First-principles data

intermetallic HfRh4In3 [I4/mmm] was studied in DFT-r2SCAN, where its plasma frequency equals 4.17 eV, its rms Fermi velocity equals 5.51 ×10⁵ m/s, its resistivity times mean free path equals 16.3 ×10⁻¹⁶ Ω m², its lowest plasma frequency equals 3.38 eV, its highest plasma frequency equals 5.42 eV and its resistivity times mean free path along best axis equals 8.94 ×10⁻¹⁶ Ω m².